one H atom on free-standing monolayer h-BN with a four-atom hole (one N and its three neighbours) whose 6 rim atoms each carry one H, at the penetration transition state by RPBE-D3(0) on r²SCAN+rVV10 geometries (remark: changing places with one of the sheet's atoms may be far easier) => net spin moment 1 μB
regular As-As bond with added H and F near the interface of Al2O3 on As-terminated In0.5Ga0.5As(001), 1.2 Å below the upper Al<sub>2</sub>O<sub>3</sub>/As-terminated In<sub>0.5</sub>Ga<sub>0.5</sub>As(001) interface (interface 1), in the In<sub>0.5</sub>Ga<sub>0.5</sub>As by HSE (remark: one site in one model) => net spin moment (charge state -2) 0.00 μB
an O vacancy with added F near the interface of HfO2/SiO2 on Si(001) (model 2), 0.0 Å into the Si from interface 1, the upper (001) face of Si against SiO2 by HSE (remark: one site in one model) => net spin moment (charge state 0) 1 μB, length of the F atom's shortest bond, to Si (charge state 0) 1.612 Å, intrinsic atomic orbital (IAO) charge of the F atom (charge state 0) -0.54 e, largest Hirshfeld spin of one atom, on Si (charge state 0) 0.46 μB
vanadium in place of silicon close to where SiO<sub>2</sub> meets the polar surfaces of the 4H polytype of SiC, in 4H-SiC at a depth of 1.3 Å from its C-face (000-1) interface with SiO<sub>2</sub> (no. 2), 4 C in the site's first shell by HSE (remark: one site in one model) => net spin moment (charge state -3) 2 μB, length of the V atom's shortest bond, to C (charge state -3) 2.019 Å, intrinsic atomic orbital (IAO) charge of the V atom (charge state -3) 1.08 e, largest Hirshfeld spin of one atom, on V (charge state -3) 1.79 μB